We ran LAK on r2SCAN geometries on an O atom (bonded to 2 In, 1 Ga and 1 Zn; 3.22 Å from the defect) at interstitial H (charge -1; as H on metal; nearest metals In at 1.8 Å, In at 2.2 Å, Zn at 2.8 Å, In at 3.2 Å and Ga at 3.4 Å) in amorphous In-Ga-Zn oxide (In:Ga:Zn = 3:2:1) (remark: such values missed their lab check; a learned potential made the glass; usually not the lowest form at this charge) and found that its quadrupole coupling C_Q of ¹⁷O is -2.53 MHz.

When an O atom (bonded to 3 Ga at 1.87 to 1.91 Å) in amorphous ternary oxide containing gallium and zinc in a mole ratio of 5 to 1 (defect-free, quenched sample 6) is calculated with HSE06 on r2SCAN geometries (remark: such values missed their lab check; a learned potential made the glass), the quadrupole coupling C_Q of ¹⁷O is 6.58 MHz.

When an O atom (bonded to 3 In and 1 Zn; 4.00 Å from the defect) at an O vacancy (charge 0; the missing O was bonded to 1 In and 2 Ga; nearest metals In at 1.6 Å, Ga at 1.7 Å, Ga at 2.2 Å, Zn at 3.4 Å and Zn at 3.5 Å) in amorphous In-Ga-Zn oxide (In:Ga:Zn = 2:1:1) is calculated with r²SCAN (remark: such values missed their lab check; a learned potential made the glass), the quadrupole coupling C_Q of ¹⁷O is -2.61 MHz and the field-gradient asymmetry η is 0.72.

When an O atom (bonded to 3 In; to 3 In and 1 Ga without the defect; 1.57 Å from the defect) at interstitial H (charge +1; as a hydroxyl; nearest metals In at 2.3 Å, In at 2.5 Å, In at 2.8 Å, In at 2.8 Å and In at 2.8 Å) in amorphous In-Ga oxide (In:Ga = 2:1) is calculated with HSE06 on r2SCAN geometries (remark: such values missed their lab check; a learned potential made the glass), the quadrupole coupling C_Q of ¹⁷O is 3.83 MHz.

We ran HSE06 on r2SCAN geometries on an O atom (bonded to 2 In and 1 Zn; 3.66 Å from the defect) at an O vacancy with one H 2.3 Å away (charge -1; as H on metal; the missing O was bonded to 3 In and 1 Ga; the metals nearest to the vacant site are In at 1.9 Å, In at 1.9 Å, Ga at 2.1 Å, In at 2.6 Å and Ga at 3.6 Å) in InGaZnO4 (amorphous) (remark: such values missed their lab check; a learned potential made the glass; it may ionize in a larger cell; metals trap two of the electrons, and in HSE06 such forms are almost never as stable as charge +1) and found that its quadrupole coupling C_Q of ¹⁷O is 3.94 MHz.

When an O atom (bonded to 3 Ga at 1.80 to 1.92 Å) in Ga2O3 (amorphous) (defect-free, quenched sample 5) is calculated with HSE06 on r2SCAN geometries (remark: such values missed their lab check; a learned potential made the glass), the quadrupole coupling C_Q of ¹⁷O is 5.11 MHz.

We ran HSE06 on r2SCAN geometries on an O atom (bonded to 2 Ga and 1 Zn at 1.80 to 2.14 Å) in non-crystalline In–Ga–Zn oxide with [In]:[Ga]:[Zn] = 1:4:1 (defect-free, quenched sample 6) (remark: such values missed their lab check; a learned potential made the glass) and found that its quadrupole coupling C_Q of ¹⁷O is -4.88 MHz.

When an O atom (bonded to 2 In and 1 Zn; 3.66 Å from the defect) at an O vacancy holding one H (charge -1; as H on metal; the missing O was bonded to 3 In and 1 Zn; nearest metals In at 2.0 Å, Zn at 2.2 Å, In at 2.3 Å, In at 2.3 Å and Ga at 3.0 Å) in non-crystalline In–Ga–Zn oxide with [In]:[Ga]:[Zn] = 3:1:1 is calculated with r²SCAN (remark: such values missed their lab check; a learned potential made the glass; it may ionize in a larger cell; metals trap two of the electrons, and in HSE06 such forms are almost never as stable as charge +1; includes a lasting rearrangement of the glass), the quadrupole coupling C_Q of ¹⁷O is 5.98 MHz and the field-gradient asymmetry η is 0.24.

We ran HSE06 on r2SCAN geometries on an O atom (bonded to 3 In and 1 Zn; 2.96 Å from the defect) at an O vacancy (charge 0; the missing O was bonded to 1 Ga and 2 Zn; nearest metals Ga at 1.4 Å, Zn at 1.5 Å, Zn at 2.1 Å, Zn at 3.1 Å and In at 3.5 Å) in amorphous In-Ga-Zn oxide (In:Ga:Zn = 2:1:3) (remark: such values missed their lab check; a learned potential made the glass; the sign means little, as η is near 1) and found that its quadrupole coupling C_Q of ¹⁷O is 3.37 MHz.

We ran HSE06 on r2SCAN geometries on an O atom (bonded to 3 In; 2.54 Å from the defect) at an O vacancy with one H 2.3 Å away (charge -1; as H on metal; the missing O was bonded to 4 In; the metals nearest to the vacant site are Ga at 1.6 Å, In at 2.2 Å, In at 2.3 Å, In at 2.6 Å and In at 3.7 Å) in amorphous In-Ga oxide (In:Ga = 3:1) (remark: such values missed their lab check; a learned potential made the glass; it may ionize in a larger cell; metals trap two of the electrons, and in HSE06 such forms are almost never as stable as charge +1) and found that its quadrupole coupling C_Q of ¹⁷O is 5.07 MHz.

When an O atom (bonded to 4 Zn; 2.52 Å from the defect) at an O vacancy (charge 0; the missing O was bonded to 3 Zn; nearest metals Zn at 1.6 Å, Zn at 1.7 Å, Zn at 2.1 Å, Zn at 3.0 Å and Zn at 3.0 Å) in non-crystalline In–Ga–Zn oxide with [In]:[Ga]:[Zn] = 1:1:4 is calculated with r²SCAN (remark: such values missed their lab check; a learned potential made the glass), the quadrupole coupling C_Q of ¹⁷O is 1.72 MHz and the field-gradient asymmetry η is 0.48.

When an O atom (bonded to 2 Ga and 2 Zn; 3.41 Å from the defect) at an O vacancy holding one H (charge +1; as H on metal; the missing O was bonded to 1 In and 3 Zn; nearest metals Zn at 1.9 Å, Zn at 2.3 Å, Zn at 2.5 Å, In at 2.8 Å and Zn at 3.8 Å) in non-crystalline In–Ga–Zn oxide with [In]:[Ga]:[Zn] = 2:1:2 is calculated with LAK on r2SCAN geometries (remark: such values missed their lab check; a learned potential made the glass), the quadrupole coupling C_Q of ¹⁷O is 3.57 MHz.

We ran r²SCAN on an O atom (bonded to 4 Zn; 3.41 Å from the defect) (the higher in coupling of 2 such) at interstitial H (charge +1; as a hydroxyl; nearest metals Zn at 2.2 Å, Zn at 2.4 Å, Zn at 2.6 Å, Zn at 2.7 Å and In at 2.8 Å) in amorphous In-Zn oxide (In:Zn = 1:5) (remark: such values missed their lab check; a learned potential made the glass) and found that its quadrupole coupling C_Q of ¹⁷O is 3.16 MHz and its field-gradient asymmetry η is 0.74.

We ran LAK on r2SCAN geometries on an O atom (bonded to 2 Ga and 1 Zn; 2.83 Å from the defect) at an O vacancy holding two H (charge 0; as two H on metals; the missing O was bonded to 1 Ga and 3 Zn; nearest metals Zn at 2.0 Å, Ga at 2.2 Å, Zn at 2.3 Å, Zn at 2.3 Å and Ga at 3.3 Å) in amorphous Ga-Zn oxide (Ga:Zn = 1:2) (remark: such values missed their lab check; a learned potential made the glass) and found that its quadrupole coupling C_Q of ¹⁷O is 4.92 MHz.

We ran HSE06 on r2SCAN geometries on an O atom (bonded to 3 In; 2.83 Å from the defect) at an O vacancy (charge +2; the missing O was bonded to 1 In and 2 Ga; nearest metals In at 2.2 Å, Ga at 2.4 Å, Ga at 2.8 Å, In at 2.9 Å and In at 3.4 Å) in amorphous ternary oxide containing indium and gallium in a mole ratio of 1 to 1 (remark: such values missed their lab check; a learned potential made the glass; includes a lasting rearrangement of the glass) and found that its quadrupole coupling C_Q of ¹⁷O is 5.42 MHz.

When an O atom (bonded to 2 In and 2 Zn at 1.97 to 2.25 Å) in amorphous ternary oxide containing indium and zinc in a mole ratio of 1 to 1 (defect-free, quenched sample 6) is calculated with r²SCAN (remark: such values missed their lab check; a learned potential made the glass), the quadrupole coupling C_Q of ¹⁷O is -1.49 MHz and the field-gradient asymmetry η is 0.41.

When an O atom (bonded to 3 Ga; 3.50 Å from the defect) at interstitial H (charge +1; as a hydroxyl; nearest metals Ga at 2.4 Å, Ga at 2.8 Å, Ga at 2.8 Å, Zn at 2.8 Å and Ga at 2.9 Å) in non-crystalline In–Ga–Zn oxide with [In]:[Ga]:[Zn] = 1:2:1 is calculated with HSE06 on r2SCAN geometries (remark: such values missed their lab check; a learned potential made the glass; includes a lasting rearrangement of the glass), the quadrupole coupling C_Q of ¹⁷O is 4.87 MHz.

When an O atom (bonded to 2 Ga and 1 Zn at 1.82 to 2.05 Å) in amorphous ternary oxide containing gallium and zinc in a mole ratio of 1 to 1 (defect-free, quenched sample 5) is calculated with HSE06 on r2SCAN geometries (remark: such values missed their lab check; a learned potential made the glass), the quadrupole coupling C_Q of ¹⁷O is 5.65 MHz.

When an O atom (bonded to 3 In; 3.64 Å from the defect) at an O vacancy with one H 2.5 Å away (charge -1; as H on metal; the missing O was bonded to 4 In; the metals nearest to the vacant site are In at 1.6 Å, In at 1.9 Å, In at 2.4 Å, In at 2.6 Å and Zn at 3.6 Å) in amorphous In-Zn oxide (In:Zn = 2:1) is calculated with LAK on r2SCAN geometries (remark: such values missed their lab check; a learned potential made the glass; it may ionize in a larger cell; metals trap two of the electrons, and in HSE06 such forms are almost never as stable as charge +1), the quadrupole coupling C_Q of ¹⁷O is 5.02 MHz.

We ran r²SCAN on an O atom (bonded to 1 In, 1 Ga and 1 Zn; to 2 In and 1 Ga without the defect; 2.21 Å from the defect) at an O vacancy holding one H (charge +1; as H on metal; the missing O was bonded to 2 In, 1 Ga and 1 Zn; nearest metals Ga at 1.6 Å, Zn at 2.1 Å, In at 2.4 Å, In at 2.5 Å and Ga at 3.2 Å) in non-crystalline In–Ga–Zn oxide with [In]:[Ga]:[Zn] = 4:1:1 (remark: such values missed their lab check; a learned potential made the glass) and found that its quadrupole coupling C_Q of ¹⁷O is -4.82 MHz and its field-gradient asymmetry η is 0.75.

We ran HSE06 on r2SCAN geometries on an O atom (bonded to 4 In; 3.28 Å from the defect) at interstitial H (charge +1; as a hydroxyl; nearest metals In at 2.6 Å, In at 2.7 Å, In at 3.1 Å, In at 3.3 Å and In at 3.4 Å) in In2O3 (amorphous) (remark: such values missed their lab check; a learned potential made the glass; includes a lasting rearrangement of the glass) and found that its quadrupole coupling C_Q of ¹⁷O is -2.00 MHz.

We ran HSE06 on r2SCAN geometries on an O atom (bonded to 4 Ga; to 3 Ga without the defect; 3.89 Å from the defect) at interstitial H (charge +1; as a hydroxyl; nearest metals Ga at 2.4 Å, Ga at 2.5 Å, Ga at 2.9 Å, In at 3.0 Å and Ga at 3.1 Å) in amorphous ternary oxide containing indium and gallium in a mole ratio of 1 to 5 (remark: such values missed their lab check; a learned potential made the glass; includes a lasting rearrangement of the glass) and found that its quadrupole coupling C_Q of ¹⁷O is 3.05 MHz.

When an O atom (bonded to 1 Ga and 2 Zn at 1.84 to 1.91 Å) in amorphous ternary oxide containing gallium and zinc in a mole ratio of 1 to 5 (defect-free, quenched sample 4) is calculated with r²SCAN (remark: such values missed their lab check; a learned potential made the glass), the quadrupole coupling C_Q of ¹⁷O is 5.32 MHz and the field-gradient asymmetry η is 0.77.

When an O atom (bonded to 2 Ga and 2 Zn at 1.91 to 2.05 Å) in non-crystalline In–Ga–Zn oxide with [In]:[Ga]:[Zn] = 1:1:2 (defect-free, quenched sample 7) is calculated with r²SCAN (remark: such values missed their lab check; a learned potential made the glass), the quadrupole coupling C_Q of ¹⁷O is -1.12 MHz and the field-gradient asymmetry η is 0.88.